{"compound": "cubic ordered AlSb0.125P0.875", "space_group": "F-43m, no. 216", "method": "DD-RSH-CAM with spin-orbit coupling", "calculated bandgap [eV]": 1.53}